compound & space group & system & functional & remark & result \\
\hline
zinc(II) oxide & P6$_3$mc, #186 & wurtzite, uniaxial tension along [10$\bar{1}$0], all other stress components relaxed & RPBE & - & Cauchy stress at 15% tensile strain 17.5 GPa; Cauchy stress at 17.5% tensile strain 19.4 GPa; Cauchy stress at 18.1% tensile strain 19.4 GPa; Cauchy stress at 18.4% tensile strain 19.2 GPa; Cauchy stress at 20% tensile strain 10.6 GPa \\
pristine Ir(111) surface & - & etch step NF3(g) → F (on 1 Ir) + NF2 (on 1 Ir) (NF3 breaking its N-F bond), 1.02 nm^2 surface supercell & transition-state theory on rev-vdW-DF2//r2SCAN+rVV10 & not checked against measurements & log10 of the pseudo-first-order rate constant in s⁻¹ per free site, from the gas at 1 Torr and 25 °C 4.6; log10 of the pseudo-first-order rate constant in s⁻¹ per free site, from the gas at 1 Torr and 250 °C 3.2; log10 of the pseudo-first-order rate constant in s⁻¹ per free site, from the gas at 1 Torr and 600 °C 2.7 \\
Zr at the coincidence boundary between Mo (001) and TiN (001) & - & substitutional solute on the Mo sublattice at 1.8 Å from the interfacial plane, 0.79 nm² per solute, 8:9 supercell matching, rotation 45°, in-plane strain in TiN of -0.7% and -0.7% & r2SCAN meta-GGA & not checked against measurements; an idealized interface, with no sites tried inside the TiN & E$_{seg}$ relative to a substitutional site in bulk Mo (negative if bound) 0.11 eV \\
an extra Cl atom in amorphous Ta36Si14N50 & - & in one cell, at the highest saddle of the easiest endless path, with nearby atoms Si 2.12, N 2.29, Ta 2.45, Ta 2.85, Ta 3.09 Å away & r2SCAN meta-GGA & a learned potential made the glass; no mode is imaginary here, as the unstable one also moves the host & Cl vib. freq. (lowest of 3, fixed host) 165 cm-1; ν$_2$ of Cl (fixed host, ν$_1$ ≤ ν$_2$ ≤ ν$_3$) 343 cm-1; Cl vib. freq. (highest of 3, fixed host) 418 cm-1 \\
polar o-phase (Pca21) ZrO$_2$ (001) film with 2 layers of metal ions and vacuum on both sides & - & c as the polar axis, unpassivated, surface polarity assigned as cleaved & r2SCAN+rVV10 & not checked against measurements; the film left that phase as it relaxed, and what it became depends on the search & average M–O_2c bond length on the positive polar face 2.02 Å; average Bader charge of O_2c on the P+ surface -1.28 e; average M–O_3c bond length on the positive polar face 2.09 Å; average Bader charge of O_3c on the P+ surface -1.32 e \\
bare β-Si3N4(0001) & - & Al atom (bonded to 3 N of the surface) of reacted AlMe2Cl (split into Al (on N), 2 × CH3 (on Si) and Cl (on Si)), coverage 0.67 per nm² & HSE06 ΔSCF on r2SCAN+rVV10 geometries & its lab check passed, but had no case like this; the surface is metastable, as it has a lower form; its calibration, in a metal, may not carry over; other products may be lower & BE(Al 2p3/2) relative to E$_{vac}$ of the surface prior to adsorption (single-line experimental calibration) 80.39 eV \\
porous organosilica glass (SiCOH) with Me/Si = 2/3 (simulation cell: Si$_{27}$C$_{18}$O$_{45}$H$_{54}$) & - & one H2O molecule & PBE0-D3(BJ) on r2SCAN+rVV10 geometries & not checked against measurements; the glass is a bond-switching model & median over 5 cells of the minimum solution energy (relative to the free gas, negative if bound) -0.44 eV \\
reaction SiH$_2$N(CH$_3$)$_2$* → SiHN(CH$_3$)$_2$* + H* on Ru/Si-terminated CsCl-type RuSi(110) & - & - & r2SCAN+rVV10//rev-vdW-DF2 & not checked against measurements & ΔE$_{rxn}$ (species adsorbed separately) 0.23 eV \\
O-decorated interface (8.2 O/nm²) between two Si-terminated fluorite CoSi$_2$(111) crystals & - & stack given from the bottom upwards, close-packed rows parallel, two leads in alignment & PBEsol + Landauer transport & the same calculation in r2SCAN missed its lab check on sharp joins of pure metals; an idealized interface; a lower structure may exist & RA product 4.38 fΩ m²; electron reflection coefficient R (mean) 78.5 %; Landauer conductance per unit cross-sectional area 0.1795 ×10¹⁵ S/m² \\
free-standing Hf$_{0.5}$Zr$_{0.5}$O$_2$ slab (parent phase: monoclinic P21/c, orientation: (111), cation layers: 4) & - & Hf and Zr ordered on alternating planes, unpassivated & r2SCAN+rVV10 & not checked against measurements & CN_eff (cation layer 1 from the surface, two-face average) 5.55; CN_eff (cation layer 2 from the surface, two-face average) 6.7 \\
am-InGaZnO$_4$ & - & Ga atom (bonded to 4 O; 3.49 Å from the defect) at an O vacancy holding two H (charge 0; as two H on metals; the missing O was bonded to 2 Ga and 1 Zn; nearest metals Ga at 1.7 Å, Ga at 1.9 Å, Zn at 2.0 Å, Zn at 3.8 Å and In at 3.9 Å) & r2SCAN meta-GGA & such values missed their lab check; a learned potential made the glass & nuclear quadrupole coupling constant C_Q of ⁷¹Ga 10.8 MHz; η$_Q$ 0.43 \\
one Ni atom on free-standing pristine monolayer 1H-WSe2, at 6% biaxial tension & - & - & RPBE on r2SCAN+rVV10 geometries & not checked against measurements & out-of-plane migration barrier through the layer from the landing site 0.79 eV \\
Ge–Si bond oxidation by peracetic acid in water (Ge(OH)$_2$F–SiH$_3$ cluster model of SiGe) & - & with 3 extra water molecules treated explicitly, 1 mol L⁻¹ etchant, oxidation via a multistep mechanism & r2SCAN-D4/SMD//B3LYP-D4 & this method missed its lab check & complexation free energy at 25 °C (reactant complex minus separated reactants) 14.1 kJ/mol; Gibbs energy of the addition intermediate at 25 °C measured from the isolated reactants 26.0 kJ/mol; free energy of the second transition state (formation of the Si-O bond, cleavage of the Ge-Si and O-O bonds and hydrogen transfer) with respect to the isolated reactants at 25 °C 64.9 kJ/mol; ΔG of the product complex vs. separated reactants (25 °C) -416.2 kJ/mol \\
the gas-phase reaction Si(OCH3)3(CH2CH2CH3) + Si(O)(OSiH3)3 → Si(OCH3)3(CH2CH2CH2) + Si(OH)(OSiH3)3 & - & second reactant: a molecular model of a non-bridging oxygen, which is an Si-O radical; surface modeled: silica & PBE0-D3(BJ)//ωB97X-D3(BJ) & not checked against measurements & 298 K reaction enthalpy -86.3 kJ/mol \\
reaction Ti(HBr)N* → TiN* + HBr* on N/Ti-terminated TiN(100) & - & - & harmonic transition-state theory on optB88-vdW//rev-vdW-DF2 & the same calculation in rev-vdW-DF2 missed its lab check on barriers; freeing the products takes more than this barrier; only an estimate, as no saddle converged; a reactant or product has no intact minimum & decadic logarithm of the forward rate coefficient in s⁻¹ at 200 °C 10.1; decadic logarithm of the forward rate coefficient in s⁻¹ at 300 °C 10.5; decadic logarithm of the forward rate coefficient in s⁻¹ at 400 °C 10.8 \\
amorphous phase of In-Ga-Zn-O with 4:1:1 cation stoichiometry & - & O atom (bonded to 1 In and 2 Zn; 3.85 Å from the defect) at an O vacancy (charge +2; the missing O was bonded to 2 In and 2 Zn; nearest metals In at 2.0 Å, Zn at 2.4 Å, In at 2.7 Å, Zn at 2.8 Å and In at 3.4 Å) & r2SCAN meta-GGA & such values missed their lab check; a learned potential made the glass; includes a lasting rearrangement of the glass & NQCC C_Q for ¹⁷O 4.54 MHz; η$_Q$ 0.45 \\
initially bare MgO(100), after adsorbing 8.5 HF per nm² & - & removal of one surface atom as MgF2(g), 1.41 nm² cell & r2SCAN+rVV10 & not checked against measurements; a rebuilt layer, which a real surface needn't reach; an upper bound & minimum removal energy over the sites sampled, any ligands coming from the surface 5.70 eV \\
the gas-phase reaction AsH2(tBu) → AsH3 + Me2C=CH2 & - & - & ωB97M-V//PBE0-D3(BJ) & not checked against measurements & ΔH_298K for the reaction 80.5 kJ/mol; reaction free energy at 298 K and 1 bar 33 kJ/mol; reaction free energy at 500 K and 1 bar 2 kJ/mol; reaction free energy at 700 K and 1 bar -29 kJ/mol \\
bond scission in SiH$_3$Cl* giving SiH$_3$* + Cl* on Si-terminated tetragonal MoSi$_2$(112) after adsorption of an additional 16.9 Si atoms nm⁻² & - & cell cross-section 1.24 nm^2 & optB88-vdW//rev-vdW-DF2 & not checked against measurements; the surface itself rearranges; the layer rearranges into a lower form than its reference; the layer has a lower arrangement that the search missed & ΔE$_{rxn}$ (species adsorbed separately) -1.35 eV \\
Si(100)-(2×1), with one H on each dimer atom & - & N atom (in C6H18N3Sn; bonded to 2 C and Sn; one of 3 alike) of the adsorbed product of the step Si-H* + Sn(NMe2)4 → Si-Sn(NMe2)3* + HNMe2, coverage 0.85 per nm² & HSE06 ΔSCF on r2SCAN+rVV10 geometries & not checked against measurements; the product may have lower forms & N 1s core-level shift (CLS) referenced to N with 2 C and one Sn as bonded neighbors in the isolated Sn(NMe2)4 molecule -1.35 eV \\
LuAlSi & Cmcm, #63 & relaxed using the r2SCAN functional, a the shortest axis and b the longest & r2SCAN with spin–orbit coupling + Boltzmann transport with a constant relaxation time & the same calculation in r2SCAN missed its lab check on Hall coefficients for a constant mean free path; the mean Hall coefficient's sign depends on the scattering that is assumed; so anisotropic that a polycrystal's value can lie far from the mean & ordinary low-field Hall coefficient R$_H$ for B ∥ a at 295 K (negative for electrons) -2.53 ×10⁻¹⁰ m³/C; 295 K ordinary Hall coeff. (low field, B along b, − for electrons, + for holes) -3.30 ×10⁻¹⁰ m³/C; low-field ordinary R$_H$ (295 K, H ∥ c) 3.25 ×10⁻¹⁰ m³/C; directionally averaged low-field Hall coefficient R$_0$ at T = 295 K -0.862 ×10⁻¹⁰ m³/C \\
gallium(III) arsenide & F$\bar{4}$3m, #216 & coherent twin interface on the (111) plane, rotation twin, +2% biaxial in-plane strain (tension positive), recurring with a period of 36 Å & HSE06 on r2SCAN geometries & not checked against measurements; a shift away from the gap comes only from the repetition & calculated narrowing of the energy gap E$_g$ -0.012 eV; valence band maximum relative to that of the perfect crystal -0.003 eV; ΔE$_c$ relative to the perfect crystal (positive = higher in energy) 0.008 eV \\
the reaction AlCl3* → AlCl2* + Cl* on Al-terminated θ-CuAl2(001) & - & - & optB88-vdW//rev-vdW-DF2 & this method puts whole depositions too far uphill & ΔE$_{rxn}$ (species adsorbed separately) 0.01 eV \\
gas-phase dissociative ionization e⁻ + Ga(SiMe3)Cl2 → Ga(SiMe3)Cl + Cl⁺ + 2 e⁻ & - & - & PBE0-D3(BJ)//ωB97X-D3(BJ) & not checked against measurements & 0 K thermochemical threshold energy 17.24 eV \\
the Al adatom on Al-terminated C2/m CuAl(11-1) & - & top atoms shifted to the lowest form found in the cut's own cell, cell with β = 125° & r2SCAN meta-GGA & not checked against measurements; a lower path may exist; another, rearranged cut of this plane is lower; this form of the face wouldn't be stable in equilibrium & effective attempt frequency ν* (Vineyard) for migration across [1$\bar{1}$0] 20 THz; magnitude of the imaginary mode frequency at the saddle point for the hop across [1$\bar{1}$0] 2.0 THz \\
gaseous Ta(NtBu)Cl & - & name: (tert-butylimido)chlorotantalum & PBE0-D3(BJ)//ωB97X-D3(BJ) & - & E(triplet) − E(singlet) 0.05 eV \\
P-3m1 Pt2Al3(01-12) with one adsorbed O atom per cell & - & surface area per cell: 151 Å² & PBEsol + Boltzmann transport & the same calculation in r2SCAN missed its lab check on pure metals & complement of the specularity parameter, 1 - p (0 for specular scattering) 0.607; resistivity increase due to surface scattering times film thickness, per surface, for thick films, averaged over the direction of current flow 17.35 μΩ cm nm; surface-scattering contribution to the resistivity–thickness product per surface, thick-film limit, current along [2$\bar{1}$$\bar{1}$0] 7.42 μΩ cm nm; surface-scattering contribution to the resistivity–thickness product per surface, thick-film limit, current along [01$\bar{1}$$\bar{1}$] 27.56 μΩ cm nm; diffuse scattering cross section per defect 13.8 Å²; increase in ρt over the clean surface, normalized to 1 defect per nm² 3.95 μΩ cm nm \\
the reaction CH3CH2CH2* → CH3CHCH2* + H* on Co(0001) & - & - & rev-vdW-DF2 & - & transition-state C–H bond length for the bond being broken 1.47 Å; ν‡ (magnitude of the imaginary frequency, fixed slab) 831 cm-1; q$_{ads}$(TS), net Bader charge -0.35 e; zero-point energy contribution to the forward activation barrier -0.11 eV \\
BBB(a) → B2(a) + B(a) on NiSi(111)-Ni/Si & - & - & RPBE//rev-vdW-DF2 & the surface itself rearranges; the saddle has no imaginary mode on a rigid slab; the barrier may be too low, as DFT didn't follow the whole path & activation barrier relative to the adsorbed reactant 0.77 eV \\
oxidation of Si(GeH$_3$)$_2$(SiH$_3$)-H (a cluster analogue of SiGe) at its Si-H bond by ethaneperoxoic acid in aqueous media & - & oxidation in a single elementary step, 1 molar etchant, 3 more waters included explicitly & ωB97M-V/SMD//B3LYP-D4 & this method missed its lab check; probably too high, as this functional overestimates saddles with a long O-O bond & electronic energy of the transition state relative to the separated reactants (Si-O forms, H-O forms, Si-H breaks, O-O breaks and H transfer) 91.5 kJ/mol \\
pristine W(110) & - & reaction Ru(EtCp)2 → Ru(EtCp)* + EtCp* (Ru(EtCp)2 = bis(ethylcyclopentadienyl)ruthenium) at a full inhibitor layer of butanethiol (bound by BuSH → C4H9* + S* + ½ H2; 2.7 per nm²), simulation cell cross-section 1.48 nm² & rev-vdW-DF2//r2SCAN+rVV10 & not checked against measurements; a structure isn't fully relaxed; from a constrained structure, not a true saddle; the inhibitors move aside, over an unknown barrier & E$_{TS}$ relative to the separated reactants 3.38 eV; ΔE‡ (from the adsorbed state) 4.20 eV; ΔE$_{TS}$ = E$_{TS}$(with inhibitor) − E$_{TS}$(without inhibitor), best site on each surface 6.27 eV \\
Nb$_2$O$_5$ in non-crystalline form & - & one Ar atom, at the top of the barrier for crossing a ring of 7 Nb and 7 O at one periodic cell's bottleneck, centred 1.86 Å from the nearest atom of the undisturbed structure, closest gas–glass contact Ar–O 2.46 Å & r2SCAN+rVV10 & a learned potential made the glass; bonds of the glass change & largest harmonic wavenumber of the guest species with the host immobilized 290 cm-1; 2nd highest harmonic frequency from the guest-only partial Hessian 190 cm-1 \\